With r²SCAN+rVV10, we obtain for the Heusler Co2FeSi (100)/monoclinic Al2O3 (100) interface a smallest cross-interface atomic separation of 2.05 Å and an interface dipole potential of 1.05 eV. With r²SCAN+rVV10, we obtain for the orthorhombic Fe3Al2Si4 (010)/monoclinic MoO2 (010) interface a separation work of 2.24 J/m^2, a smallest cross-interface atomic separation of 1.67 Å and a junction contact potential of -0.953 eV.